compound; symmetry; case; functional; remark; theoretical band-gap energy [eV]; expt.
(100)-oriented GaB₂N₃ surface; Imm2; 6.8 Å thick; HSE06@PBE; -; 3.37; -
GeSi2N4; P21/m; (010) surface, 7.4 Å film; PBE0@PBE; -; 3.01; -
Sr₂ZrTiO₆; P4/mmm; -; PBE; -; 2.43; -
CaTi₂O₅; Pmmn; -; HSEsol; -; 4.74; -
GeTiO₃; R-3; 2D slab, 1-layer slab; HSE06; -; 2.88; -
GST124 (GeSb₂Te₄); R3m; 2D slab, 1-layer slab; HSE06; -; 0.60; -
Co; -; (001) film, about 12 Å thick, with Ni for the outermost Co; PW91; -; 0.00; -
Sn₂ZrPtS₈; -; 2D slab; HSE06; -; 1.87; -
Sn₄S₅Se₂Te; Cm; -; r2SCAN; -; 0.41; -
(111)-oriented fluorite cadmium fluoride surface; Fm-3m; 15.9 Å thick; PBE0@PBE; -; 5.81; bulk CdF2 (Fm-3m): band gap 8.0 eV (approximate)
vanadium pentoxide (V₂O₅); -; slab cut parallel to the (010) plane, approximately 12 Å thick; PBE; -; 1.12; -
ZnAl₂P₂I₂; Fmm2; 2D slab, 1-layer slab; HSE06; doubtful: the k-points may have missed a band edge, or a crossing of bands; 2.33; -
Al₅Sb₂As₃; Cm; -; PBE0@PBE; -; 2.20; -
YInSc₄N₆; Cmmm; -; PBE; -; 0.31; -
Ta₃HfTi₄Si₈; Pmm2; -; PBEsol; -; 0.00; -
(100)-oriented MoSi2-type Cr₂Al surface; -; 8.9 Å thick; PBE; doubtful; 0.00; -